Calculated properties

YLa3O6 (R-3, rhombohedral) / SCAN / net magnetic moment μ 0.0 μ_B/atom
Sn2V (Fddd, orthorhombic) / r²SCAN / net magnetic moment μ 0.0 μ_B/atom
CuZnW2O8 (P-1) / r²SCAN+U (remark: the magnetic order is undecided) / net magnetic moment μ 0.1 μ_B/atom
Zn3WN4 (Pmn21) / r²SCAN / net magnetic moment μ 0.0 μ_B/atom
Mn2CoB2 (P4/mbm) / r²SCAN / net magnetic moment μ 1.4 μ_B/atom
BaIn2 (Imma) / r²SCAN / net magnetic moment μ 0.0 μ_B/atom
Ga4Cr (Pnnm, orthorhombic) / r²SCAN / net magnetic moment μ 0.0 μ_B/atom
BaSrSi4O4N4 (P1) / HSE06 / net magnetic moment μ 0.0 μ_B/atom